First-principles data

We ran PBEsol on W substituting for Si in ilmenite-type ZnSiO3 (R-3) (1 in 8) and found that its total magnetic moment per cell is 2 μ_B.